Simulation summary

At the r2SCAN+rVV10 level, a single Co adatom on Mg(0001) shows a d_min(adatom–Mg) at the lowest-energy adsorption site of 2.59 Å, a perpendicular height over the clean surface's highest atom, in the most favorable site of 1.65 Å, an absolute value of the Hirshfeld-projected spin moment on the adatom, most stable site of 2.04 μ_B and a hcp-hollow energy minus fcc-hollow energy of 0.044 eV.